DFT results

* Al₂CuRh (space group P4/mmm): PBEsol unit-cell parameter a 2.971 Å, cell parameter along the c axis 5.959 Å, theoretical density 6.957 g/cc, mean nearest-neighbour distance 2.574 Å, shortest Al–X distance (X in the first shell) 2.573 Å, maximum distance from Al to its first-shell neighbors 2.578 Å